Computed values

At the PBEsol ΔSCF on r2SCAN+rVV10 geometries level, a surface Zr atom (bonded to 6 O, and to O of the adsorbate; 1.6 Å below the adsorbate-free surface's top heavy atom; one of 2 alike) beside intact adsorbed hexafluoroacetylacetone (enol) on surface-hydroxylated m-ZrO2(-111) (4.5 OH_br/nm²) (adsorption density 0.75 nm⁻²) (remark: its lab check passed, but had no case like this; at best metastable, as a reacted form is lower; a bond of the surface opens; less sure for a transition metal in a compound) shows a Zr 3d5/2 BE shift from the substrate signal of -0.18 eV.